- WNi<sub>2</sub>Pd<sub>2</sub> (space group Cm): r2SCAN mean interatomic distance between palladium and its 12 nearest neighbouring atoms 2.664 Å, mean interatomic distance between nickel and its 12 nearest neighbouring atoms 2.646 Å
- Ir<sub>4</sub>Cu<sub>5</sub>Pd (space group P2/m): r2SCAN mean interatomic distance between palladium and its 12 nearest neighbouring atoms 2.635 Å, mean interatomic distance between copper and its 12 nearest neighbouring atoms 2.638 Å